Computed values

Compound & Space group & Theory & Phonon-limited in-plane resistivity ρab at 300 K [micro-ohm cm] & Phonon-limited resistivity along the c axis at 300 K [micro-ohm cm] & Dimensionless electron–phonon coupling λel-ph & Electronic mean free path at T = 300 K [nm] \\
\hline
Sc2GeN & P63/mmc & r2SCAN meta-GGA & 29.04 & 159.5 & 0.513 & 5.822 \\